Simulation summary

Task: estimate the r2SCAN meta-GGA result for the (C_O + Fᵢ) complex in α-quartz SiO₂ in P3₂21 (in its lowest form at each charge) (remark: not checked against measurements).
Answer: relaxation volume (charge -1, Fermi level at the valence band top) 19.8 Å³, relaxation volume (charge -1, Fermi level at the conduction band bottom) 4.9 Å³, slope of the formation energy with tensile biaxial strain in the (001) plane (charge -1, Fermi level at the valence band top) -109 meV/%, slope of the formation energy with tensile strain under uniaxial stress along [100] (charge -1, Fermi level at the valence band top, minimum over orientations) -63 meV/% and slope of the formation energy with tensile strain under uniaxial stress along [100] (charge -1, Fermi level at the valence band top, maximum over orientations) -24 meV/%

Task: estimate the DFT-LDA result for a 4-layer stack of H-MoTe2 in AbA BcB CaC BcB stacking (sites lettered from the bottom, anions in capitals) (remark: not checked against measurements).
Answer: spacing between the facing atomic planes of layers 1 and 2 (from the bottom) 3.332 Å, spacing between the facing atomic planes of layers 2 and 3 (from the bottom) 3.340 Å and spacing between the facing atomic planes of layers 3 and 4 (from the bottom) 3.332 Å

Task: estimate the harmonic transition-state theory on r2SCAN+rVV10//rev-vdW-DF2 result for Ru(cyclo[C(CH₂CH₂)CHCHCHCHCH])(chd)* dissociation on Ru(10-15) (forming Ru(chd)* + cyclo[C(CH₂CH₂)CHCHCHCHCH]*) (chd: 1,3-cyclohexadiene) (remark: the same calculation in rev-vdW-DF2 missed its lab check on barriers; no saddle, and the path may rise further).
Answer: log10 of the backward rate constant in s⁻¹ (300 °C, per site at unit coverages) 2.9

Task: estimate the HSE06 hybrid DFT result for wurtzite ZnO in P63mc.
Answer: distance from Zn to O (the 3 nearest O) 1.98 Å, stretching force constant between Zn and O (the 3 nearest O) 5.6 eV/Å², distance from Zn to O (the 4th nearest O) 1.99 Å and stretching force constant between Zn and O (the 4th nearest O) 5.2 eV/Å²

Task: estimate the transition-state theory on optB88-vdW//r2SCAN+rVV10 (no better than guessing on published processes) result for the initial uptake of RuO4 after the inhibitor trimethoxy(phenyl)silane (100 Pa; a full layer wherever it stays) on uncovered TiN(100) vs. amorphous Si₃N₄ functionalized with NH₂ at 4.3/nm² and NH at 4.3/nm² (precursor at 10 Pa) (remark: r2SCAN+rVV10 missed its lab check on sticking probabilities; first steps on ideal surfaces, not a film's selectivity; one patch of a glass that a learned potential made; the limits are for a further step that takes 1 s or no time; the slab has a lower form; this approach missed its lab check on selectivity; uptake on TiN(100) may be too high).
Answer: lower limit of log10 of the uptake rate on TiN(100) over that on Si3N4 (350 °C) 6.7 and upper limit of log10 of the uptake rate on TiN(100) over that on Si3N4 (350 °C) 8.4

Task: estimate the LAK on r2SCAN geometries result for heavily doped Ge (Fd-3m) with Al substituting for 1.56% of the host atoms (6.8×10²⁰ cm⁻³) (periodic array of neutral dopants, at the undoped r2SCAN lattice, no spin-orbit coupling, conduction band edge taken at L) (remark: not checked against measurements).
Answer: dopant scattering potential for holes (rms matrix element times cell volume, between states 0.55 Å⁻¹ apart and 0.38 eV from the band edge) 47 eV Å³

Task: estimate the r2SCAN with HSE06 band edges result for interstitial Co in tetragonal PbTiO3 in P4mm (remark: a lower state may be missing).
Answer: zero phonon line (hole capture at charge +1) 1.72 eV, relaxation energy (hole capture at charge +1) 0.66 eV, mean phonon energy (hole capture at charge +1) 36 meV, lower bound on the Huang Rhys factor (hole capture at charge +1) 18.4, classical barrier to nonradiative capture (hole capture at charge +1) 0.42 eV and emission width at 300 K (hole capture at charge +1) 0.47 eV

Task: estimate the optB88-vdW//rev-vdW-DF2 result for Co(CH3NC(CH3)NCH2) adsorbed on Al/Co-terminated CoAl(110) (remark: the same calculation in rev-vdW-DF2 missed its lab check; the program warned about an electronic state).
Answer: formation energy (against Co(s), CH4(g), NH3(g) and H2(g)) 3.99 eV

Task: estimate the CCSD(T)//ωB97X-D3(BJ) result for the gas-phase electron-impact dissociative ionization SnF₂Cl₂ + e⁻ → F⁺ + SnFCl₂ + 2e⁻ (remark: not checked against measurements).
Answer: thermochemical threshold energy at 0 K 22.04 eV

Task: estimate the HSE06 on r2SCAN geometries result for an In atom (neighbours O at 2.08, 2.12, 2.15, 2.22 and 2.23 Å; nearest metal Ga at 3.13 Å; 4.61 Å from the defect) at an O vacancy (charge +1; the missing O was bonded to 1 Ga and 2 Zn; nearest metals Ga at 1.7 Å, Zn at 2.0 Å, Zn at 2.1 Å, Zn at 3.0 Å and Ga at 3.5 Å) in a-InGaZnO (In:Ga:Zn = 2:1:3) (remark: a learned potential made the glass; this form is never the stable one in HSE06).
Answer: net s spin on the atom (in its PAW sphere) 0.003 electrons, net p spin on the atom (in its PAW sphere) 0.001 electrons and net d spin on the atom (in its PAW sphere) 0.001 electrons

Q: What does ωB97M-V//ωB97X-D3(BJ) give for gaseous TiCl2(NEt2)⁻ (anion of: dichloro(diethylamido)titanium)?
A: The ground-state spin multiplicity is 3.

Task: estimate the BEEF-vdW on rescaled rev-vdW-DF2 geometries result for C migration toward the Al/Sc-terminated (111) face of Al₃Sc from just beneath it (1.1 C atoms/nm², from its most stable site 2.15 to 4.3 Å deep to that up to 2.15 Å deep) (remark: not checked against measurements; run without spin, though it may be magnetic).
Answer: overall barrier (without zero-point energy) 1.69 eV

Task: estimate the DFT (PBEsol) result for the band of the wag of NH2 bonded to Si (one mode per cell) on amorphous Si₃N₄ with surface NH₂ (4.3 nm⁻²) and NH (4.3 nm⁻²) (1.2 nm² cell) (remark: not checked against measurements; one small patch, and a learned potential made the glass; less sure, as it couples to atoms that were held).
Answer: infrared intensity (per cell, field normal to the surface) 16 km/mol

Q: What does HSE06 on r2SCAN+rVV10 geometries give for the (011) boundary between two Pca21 ZrO₂ domains whose polarizations differ by 90° and meet head to tail (a twin that exchanges b and c, by the operation (-a,c,b)) (remark: not checked against measurements)?
A: The calculated band gap (of a single domain, on the supercell's k-mesh) is 5.53 eV, the calculated band gap (with the walls, on the supercell's k-mesh) is 5.14 eV, the valence band edge relative to a single domain's is 0.10 eV, the conduction band edge relative to a single domain's is -0.29 eV and the size of the potential step across the wall is 0.37 eV.

Task: estimate the r2SCAN+rVV10//rev-vdW-DF2 result for adsorbed Rh(C₂H₅)F₅ on Rh(111) (remark: the same calculation in rev-vdW-DF2 missed its lab check; the energy of spin polarization is rev-vdW-DF2's; some starts fell apart, so it may be short-lived; the slab's lower magnetic state isn't used).
Answer: formation energy (against Rh(s), CH4(g), HF(g) and H2(g)) 2.73 eV

Task: estimate the PBE0-D3(BJ) result for gaseous C6H6.
Answer: dipole moment 0.00 D, HOMO energy -7.32 eV, calculated HOMO-LUMO gap 7.07 eV, zero-point energy 265.1 kJ/mol and standard entropy at 298 K 268 J/(mol K)

Task: estimate the B3LYP-D4/C-PCM result for the second intermediate in the aqueous cleavage of the Si-O bond of Si(OSiH3)2(NH2)-OSiH3 (a cluster model of silicon oxynitride) by H3PO4 (3 further explicit waters, etchant at 1 mol/L, associative path; at this point: adduct).
Answer: Si-O distance (bond to the leaving group) 1.721 Å

Q: What does harmonic transition-state theory on optB88-vdW//rev-vdW-DF2 give for C₂H₆* → C₂H₅* + H* on Al/Ir-terminated IrAl(110) (remark: the same calculation in rev-vdW-DF2 missed its lab check on barriers)?
A: The log10 of the forward rate constant in s⁻¹ (200 °C) is 4.6, the log10 of the forward rate constant in s⁻¹ (300 °C) is 5.7, the log10 of the forward rate constant in s⁻¹ (400 °C) is 6.5, the log10 of the backward rate constant in s⁻¹ (300 °C, per site at unit coverages) is 6.1 and the log10 of the reaction probability per collision from the gas (300 °C) is -5.9.

Task: estimate the r2SCAN + T-matrix and Boltzmann transport result for S on O's site in wurtzite BeO in P63mc (neutral, averaged over directions) (remark: this method missed its lab check).
Answer: threshold defect concentration (lowering the lattice thermal conductivity at 300 K by 10%) 1.3e+19 cm⁻³ and threshold defect concentration (lowering the lattice thermal conductivity at 300 K by 50%) 1.7e+20 cm⁻³

Q: What does HSE06 + Boltzmann transport with a constant mean free path give for C14 Laves phase Na₂Ba (r2SCAN structure) (remark: the same calculation in r2SCAN missed its lab check; a lower, magnetic state may exist)?
A: The apparent carrier density from the size of the mean Hall coefficient at 295 K is 0.856 ×10²² cm⁻³ and the Hall mobility at 295 K per nm of mean free path is 2.07 cm²/(V s).

Q: What does transition-state theory on HSE06-D3(BJ)//r2SCAN+rVV10 give for the reaction OH* + BuSH → SBu* + H2O (BuSH = butanethiol) on non-crystalline Ta₂O₅ with 4.7 surface OH groups per square nanometer (1.27 nm² cell, gas at 10 Pa) (remark: r2SCAN+rVV10 missed its lab check on sticking probabilities; a lower path may exist; one patch of a glass that a learned potential made; the slab has a lower form)?
A: The Arrhenius activation energy of the reaction from the adsorbed state (250 °C) is 1.03 eV, the log10 of the rate constant of the reaction from the adsorbed state in s⁻¹ (250 °C) is 2.4, the log10 of the reverse rate constant in s⁻¹ (250 °C) is 7.0 and the log10 of the reaction probability per collision (250 °C) is -3.7.

Q: What does r2SCAN ΔSCF on r2SCAN+rVV10 geometries give for a C atom (bonded to 2 O and C) of intact adsorbed acetic acid on uncovered (100) face of Si₀.₅Ge₀.₅, reconstructed into asymmetric dimers with primitive (2×2) periodicity (coverage 0.82 per nm²) (remark: not checked against measurements; one random arrangement of the alloy)?
A: The initial-state part of the C 1s shift (relative to C bonded to 2 O and C in gaseous AcOH) is 2.55 eV.

Q: What does r2SCAN+rVV10 give for a surface Hf atom (bonded to 6 O, and to O of the adsorbate; 1.0 Å below the adsorbate-free surface's top heavy atom; one of 2 alike) beside intact adsorbed acetylacetone (enol) on bare monoclinic HfO2(-111) (coverage 0.76 per nm²) (remark: at best metastable, as a reacted form is lower)?
A: The shortest bond length Hf-O is 2.05 Å, the longest bond length Hf-O is 2.24 Å and the bond length Hf-O (to the adsorbate) is 2.23 Å.

Task: estimate the r2SCAN meta-GGA result for slip by 1/2[1-10] on (111) in Ge in Fd-3m (in the shuffle set) (remark: not checked against measurements).
Answer: unstable stacking fault energy (also relaxed sideways) 1437 mJ/m² and fraction of the slip at the energy's maximum (also relaxed sideways) 0.5

Q: What does DFT (PBEsol) give for Dy-doped polar orthorhombic Hf₀.₅Zr₀.₅O₂ (Pca2₁) with Dy on 18.8% of cation sites and charge-compensating vacancies on 4.69% of O sites (stress-free, one quasi-random Hf13Zr13Dy6O61 cell) (remark: not checked against measurements; the polar phase is strongly distorted; a more distorted form of the stress-free polar phase is lower)?
A: The mean optical permittivity is 5.09.

Task: estimate the r2SCAN+rVV10 result for MoO2Cl2 adsorbed on a full inhibitor layer of dichlorodimethylsilane (bound by SiMe2Cl2 → SiC2H6* + 2 Cl*; 2.0 per nm²), less one molecule per cell, on bare W(110) slab (1.48 nm² cell) (remark: not checked against measurements).
Answer: molecular adsorption energy (negative if bound) -5.02 eV

Q: What does B2GP-PLYP-D3(BJ)//ωB97X-D3(BJ) give for the gas-phase dissociative electron attachment e⁻ + TaCl(NH2) → TaCl + NH2⁻ (remark: not checked against measurements; a ground state's spin is unsure; spin-contaminated)?
A: The thermochemical threshold energy at 0 K is 4.03 eV.

Q: What does r2SCAN+rVV10//rev-vdW-DF2 give for the elementary step C₂H₆* → C₂H₅* + H* on the Ni-terminated (100) surface of δ-Ni₂Si (axes b < a < c) (remark: the same calculation in rev-vdW-DF2 missed its lab check)?
A: The activation barrier from the adsorbed reactant is 0.80 eV and the energy of the transition state relative to the gas-phase reactant is 0.31 eV.

Q: What does ωB97M-V/C-PCM//B3LYP-D4 give for the aqueous reaction NH2OH + Si(OH)(SiH3)3 → Si(OH)(ONH2)(SiH3)2 + SiH4 (undissociated molecules at 1 mol/L in pure water, no explicit solvent) (remark: checked against only a few measurements)?
A: The Gibbs energy of reaction at 25 °C is -93.4 kJ/mol.

Q: What does ωB97M-V//ωB97X-D3(BJ) give for gaseous BH(OH) (name: hydrido(hydroxo)boron)?
A: The B 2p share of the extra electron's orbital in the relaxed anion is 53 %, the B 2s share of the extra electron's orbital in the relaxed anion is 26 %, the O 2p share of the extra electron's orbital in the relaxed anion is 6 %, the share of the extra electron's orbital in the relaxed anion that lies outside the free atoms' occupied shells is 12 % and the root-mean-square radius of the extra electron's orbital in the relaxed anion is 1.9 Å.

Task: estimate the r2SCAN meta-GGA result for silicon substituted for nickel at the coincidence interface of NiAl(110) and oxygen-terminated alpha-quartz SiO₂(0001) (most stable site, one solute atom per 1.74 nm², matched at 15:8 surface cells, rotated by 30°, SiO2 strained by 2.9% and 0.8%) (remark: an idealized interface, with no sites tried inside the SiO2; the partner has distorted).
Answer: shortest Si-Ni distance from the solute 2.32 Å, shortest Si-Al distance from the solute 2.65 Å, Bader charge of the Si solute -0.18 e and Voronoi volume of the Si solute 15.2 Å³

Q: What does RPBE on rescaled rev-vdW-DF2 geometries give for Mg substituting for one Si atom at a depth of 2.6 Å in Si-terminated RhSi(011) (MnP structure) (axes b < a < c) (remark: the same calculation in rev-vdW-DF2 missed its lab check on pure metals)?
A: The substitution energy (Mg taken from solid Mg, Si returned to solid Si) is 1.20 eV and the segregation energy (from the like site 4.2 Å deep, negative if this site is favored) is -0.32 eV.